TlCrGeSeS<sub>3</sub> (#2) was studied in DFT-r2SCAN, where its ρ equals 4.59 g cm⁻³, its E<sub>compound</sub> − E<sub>competing</sub> phases equals 36 meV per atom and its E<sub>coh</sub> equals 3.61 eV per atom.
Within r²SCAN+rVV10, KTi₆Nb₃Pb₃Sn₂ (C2/m) is found to have a ρ of 7.48 g cm⁻³, an E<sub>compound</sub> − E<sub>competing</sub> phases of 45 meV per atom, an E<sub>coh</sub> of 4.72 eV per atom and a density of states at the Fermi level of 0.89 per eV per atom.
Al<sub>8</sub>O<sub>7</sub>Cl<sub>8</sub> (#11) was studied in r²SCAN+rVV10, where its ρ equals 2.91 g cm⁻³, its E<sub>compound</sub> − E<sub>competing</sub> phases equals 46 meV per atom and its E<sub>coh</sub> equals 5.15 eV per atom.
Within DFT-r2SCAN, Fe<sub>4</sub>As<sub>5</sub>Se<sub>3</sub> (#1) is found to have a ρ of 7.24 g cm⁻³, an E<sub>compound</sub> − E<sub>competing</sub> phases of 43 meV per atom, an E<sub>coh</sub> of 3.59 eV per atom and a density of states at the Fermi level of 0.20 per eV per atom.
Within r²SCAN+rVV10, Y<sub>3</sub>Ge<sub>4</sub> (#63) is found to have a ρ of 6.03 g cm⁻³, an E<sub>compound</sub> − E<sub>competing</sub> phases of -1 meV per atom, an E<sub>coh</sub> of 5.08 eV per atom and a density of states at the Fermi level of 0.28 per eV per atom.
Within DFT-r2SCAN, Mo<sub>9</sub>Se<sub>11</sub> (#176) is found to have a ρ of 5.96 g cm⁻³, an E<sub>compound</sub> − E<sub>competing</sub> phases of 52 meV per atom, an E<sub>coh</sub> of 4.49 eV per atom and a density of states at the Fermi level of 0.45 per eV per atom.
Measurements on YAl3 (hexagonal, high-temperature) find a density of 3.6 g/cm³. Within DFT-r2SCAN, L12 YAl<sub>3</sub> is found to have a ρ of 3.69 g cm⁻³, an E<sub>compound</sub> − E<sub>competing</sub> phases of 29 meV per atom and a density of states at the Fermi level of 0.27 per eV per atom.
Mg<sub>2</sub>Tc(BF<sub>4</sub>)<sub>6</sub> (#2) was studied in r²SCAN+rVV10, where its ρ equals 2.95 g cm⁻³, its E<sub>compound</sub> − E<sub>competing</sub> phases equals 29 meV per atom and its E<sub>coh</sub> equals 5.20 eV per atom.
Within r²SCAN+rVV10, GdBi<sub>17</sub>Sb<sub>6</sub>Se<sub>36</sub> (#6) is found to have a ρ of 6.90 g cm⁻³, an E<sub>compound</sub> − E<sub>competing</sub> phases of 25 meV per atom and an E<sub>coh</sub> of 3.14 eV per atom.
Within DFT-r2SCAN, Pb<sub>3</sub>HgRu<sub>4</sub>O<sub>14</sub> (#5) is found to have a ρ of 8.65 g cm⁻³, an E<sub>compound</sub> − E<sub>competing</sub> phases of 17 meV per atom, an E<sub>coh</sub> of 4.48 eV per atom and a density of states at the Fermi level of 0.15 per eV per atom.
ordered Hf<sub>0.5</sub>Ti<sub>1.5</sub>N (#38) was studied in r²SCAN+rVV10, where its ρ equals 7.47 g cm⁻³, its E<sub>compound</sub> − E<sub>competing</sub> phases equals 29 meV per atom, its E<sub>coh</sub> equals 6.63 eV per atom and its density of states at the Fermi level equals 0.45 per eV per atom.
Within DFT-r2SCAN, TaRh<sub>3</sub>Al<sub>2</sub> (#123) is found to have a ρ of 10.76 g cm⁻³, an E<sub>compound</sub> − E<sub>competing</sub> phases of -8 meV per atom, an E<sub>coh</sub> of 6.22 eV per atom and a density of states at the Fermi level of 0.29 per eV per atom.
Co<sub>2</sub>TaAsO<sub>6</sub> (#147) was studied in r²SCAN+U+rVV10, where its ρ equals 6.44 g cm⁻³.
Sr<sub>4</sub>As<sub>2</sub>Se (#122) was studied in DFT-r2SCAN, where its ρ equals 4.56 g cm⁻³ and its E<sub>coh</sub> equals 3.86 eV per atom.
LuRh (Pm-3m) was studied in DFT-r2SCAN, where its ρ equals 12.46 g cm⁻³, its E<sub>compound</sub> − E<sub>competing</sub> phases equals -164 meV per atom, its E<sub>coh</sub> equals 5.90 eV per atom and its density of states at the Fermi level equals 0.32 per eV per atom.
Within DFT-r2SCAN, NbMoAs2S4 (P21/m) is found to have a ρ of 4.67 g cm⁻³, an E<sub>compound</sub> − E<sub>competing</sub> phases of 36 meV per atom, an E<sub>coh</sub> of 4.49 eV per atom and a density of states at the Fermi level of 0.22 per eV per atom.